When a (011̄2)-oriented surface of AlN (space group P6₃mc) (wurtzite-type slab 18.3 Å thick, geometry optimized in the 1×1 surface cell, corrugated cleavage faces that interpenetrate by 0.61 Å, each with nitrogen outermost, for the aluminum atom 0.33 Å deeper than the top atom of one face) is calculated with r²SCAN (remark: may depend on the slab's thickness), the outward displacement from the ideal bulk position is -0.25 Å, the displacement parallel to the surface from the ideal bulk site is 0.38 Å, the Bader charge is 2.37 e, the nearest Al–N separation is 1.767 Å and the atomic magnetic moment is 0.00 μB.
When interstitial N at the (112)[1-10] symmetric tilt grain boundary in C11b MoSi2 (1.22 solutes per nm² of boundary) is calculated with r²SCAN, the nearest-neighbour N–Si spacing (minimum) is 1.71 Å, the Bader charge of the N solute is -2.34 e and the expansion normal to the boundary relative to the clean boundary is 0.05 Å.
When the reaction cyclo[C(CH2CH3)CH2CH2CHCH]* → EtCpH* + H* on Al/Ni-terminated NiAl(110) (EtCpH: 1-ethylcyclopentadiene) is calculated with rev-vdW-DF2 (remark: not checked against measurements), the reaction energy for separately adsorbed reactants and products is 0.00 eV.
We ran HSE06 ΔSCF on r2SCAN+rVV10 geometries on a C atom (in C7H9Ru; bonded to 3 H and C) of the adsorbed product of the step O-H* + Ru(EtCp)2 → O-Ru(EtCp)* + EtCpH on hydroxylated monoclinic HfO2(-111), with 2.3 terminal OH and 2.3 bridging OH per nm² (coverage 0.76 per nm²) (remark: not checked against measurements; the product may have lower forms) and found that its core-level C 1s binding-energy shift (relative to C bonded to 3 H and C in gaseous Ru(EtCp)2) is -0.45 eV.
When the band of the O-H stretch of hydrogen-bonded OH bonded to Si (one mode per cell) at the reacting site after the step Mo(CO)6 → Mo(CO)5* + CO on (101)-oriented alpha-cristobalite SiO₂ with 4.9 Q3 Si-OH surface sites per nm² (cell area 1.6 nm²) is calculated with rev-vdW-DF2 (remark: not checked against measurements; the product may have lower forms), the infrared intensity I⊥ (per cell, field perpendicular to the surface plane) is 180 km/mol.
When the asymmetric 21.8° grain boundary (1 -5 3)/(1 -17 5) (Σ21) in CsCl-type RhAl is calculated with PBEsol (remark: not checked against measurements), the grain boundary formation energy is 1.7 J m⁻².
We ran r²SCAN on rock salt-type GaN:Y (8.33% of cations) (zero external stress, random alloy modelled by one Ga₄₄Y₄N₄₈ SQS) (remark: the same calculation in r2SCAN+rVV10 missed its lab check) and found that its energy referenced to the wurtzite polymorph is 800.3 meV per formula unit.
When an O atom (bonded to 4 Zn; 3.30 Å from the defect) at an O vacancy (charge 0; the missing O was bonded to 2 In and 1 Zn; nearest metals Zn at 1.6 Å, In at 1.9 Å, In at 2.3 Å, Zn at 2.7 Å and Zn at 3.1 Å) in amorphous indium zinc oxide with an atomic In:Zn ratio of 1:3 is calculated with r²SCAN (remark: not checked against measurements; a learned potential made the glass; it may ionize in a larger cell; with the core hole its sign may differ), the O 1s XPS binding energy shift (initial-state approximation) referenced to the mean of all O sites in the defect-free film is 0.39 eV and the initial-state O 1s core-level binding energy shift relative to the same atom in the defect-free structure is -0.03 eV.
When the band of the antisymmetric Si-N stretch of NH bonded to two Si (mixed with the bend of NH bonded to two Si; motion of the slab's own bonds; 9 modes per cell) on (0001)-oriented β-Si₃N₄ with 6.0 NH₂ and 6.0 NH surface species per nm² (cell area 1.5 nm²) is calculated with PBEsol (remark: such values missed their lab check in r2SCAN+rVV10), the intensity-weighted band centre (harmonic) is 938 cm^-1.
When B-substituted wurtzite Al₀.₇₅Sc₀.₂₅N (8.33% cation-site substitution) ((0001) thin film under +3% biaxial strain, one quasirandom Al₃₂Sc₁₂B₄N₄₈ supercell, monodomain state) is calculated with r²SCAN (remark: not checked against measurements), the elastic constant C11 is 269 GPa, the elastic constant C12 is 112 GPa, the elastic constant C13 is 113 GPa, the elastic constant C33 is 180 GPa and the elastic constant C44 is 117 GPa.
When a Hf atom (bonded to 4 O) of gaseous tetramethoxohafnium (Hf(OMe)4) (one molecule in free space) is calculated with RPBE ΔSCF on r2SCAN+rVV10 geometries (remark: its lab check passed, but lacked some of these elements; its calibration, in a metal, may not carry over; less sure for a transition metal in a compound), the EB(Hf 4f7/2) (E_vac = 0, calibrated to one experimental line) is 21.25 eV.
We ran PBE0-D3(BJ)//ωB97X-D3(BJ) on the gas-phase dissociation RhMe(CO)2 → Rh(CO)2 + CH3 (remark: not checked against measurements) and found that its ΔE_diss(0 K) is 2.21 eV.
When B at the coincidence interface of W(001) with TiN(001) (most stable interstitial site, one solute atom per 0.80 nm², matched at 8:9 surface cells, rotated by 45°, TiN strained by -0.2% and -0.2%) is calculated with r²SCAN (remark: not checked against measurements; an idealized interface, with no sites tried inside the TiN), the ΔE_seg from a bulk W interstitial site (negative = attractive) is -4.18 eV.
We ran r²SCAN on an O atom (bonded to 3 In and 1 Zn; 3.81 Å from the defect) at an O vacancy holding two H (charge +2; as one H on metal and a hydroxyl; the missing O was bonded to 3 In; nearest metals In at 1.8 Å, In at 2.3 Å, In at 2.3 Å, In at 3.2 Å and In at 3.6 Å) in amorphous In-Ga-Zn-O (In:Ga:Zn = 10:1:1) (remark: not checked against measurements; a learned potential made the glass; without the cell's charged background, about 0.2 eV higher per unit of positive charge; with the core hole its sign may differ) and found that its O 1s XPS binding energy shift (initial-state approximation) referenced to the mean of all O sites in the defect-free film is 0.09 eV and its initial-state O 1s core-level binding energy shift relative to the same atom in the defect-free structure is 0.06 eV.
We ran r²SCAN on the N_O–V_O center in rutile GeO₂ (space group P4₂/mnm) (charge state -1) and found that its O Bader charge (one atom, 3.4 Å from the defect center) is -1.28 e, its O Bader charge (one atom, 3.6 Å from the defect center) is -1.28 e and its O Bader charge (one atom, 3.9 Å from the defect center) is -1.29 e.
We ran PBEsol on Sb solute substituting for Al at the edge dislocation with Burgers vector 1/2⟨110⟩ in Al (space group Fm3̄m) (dislocation with b = 1/2⟨110⟩ lying along ⟨112⟩ in the (111) slip plane, defect–image distance 9.8 Å along the line) and found that its nearest-neighbor distance of Sb in the bulk is 2.93 Å and its Löwdin partial charge of Sb in bulk material is 0.33 e.